Simulation summary

| Formula | Symmetry | Case | Method | Mass-weighted displacement ΔQ between the charge states (0/-1) [amu^½ Å] | Largest displacement of an atom between the charge states (0/-1) [Å] |
|---|---|---|---|---|---|
| monoclinic HfO2 | P21/c | Zr on Hf's site next to a vacancy of O, on the O site with 4 Hf neighbours at a mean 2.20 Å, net spin 0 μB at charge 0 and 1 μB at charge -1 | HISS | 1.97 | 0.12 |